Mg solute at the fcc Ir Σ3 (111)[1-10] STGB (coherent twin), solute in place of Ir, solute density per area 1.3 nm⁻²; LAK + Landauer transport (remark: the same calculation in r2SCAN missed its lab check on pure metals' clean boundaries; may not be converged); solute-induced increase in specific grain boundary resistance: 0.119 fΩ m²; area-normalized resistance: 0.219 fΩ m²; R̄: 28.9 %; areal Landauer conductance: 1.322 ×10¹⁵ S/m²